DFT results

With PBEsol, we obtain for B substituting for Si at the Σ9 (221)[1-10] symmetric tilt grain boundary in diamond-cubic Si (charge 0, one solute atom per 1.33 nm²) (remark: not checked against measurements; its zero is rough, as the thin grains aren't like the bulk; a carrier is delocalized, so it depends on the cell's size) a solute binding energy at the most stable site relative to a substitutional site in bulk Si, negative if bound of -0.16 eV.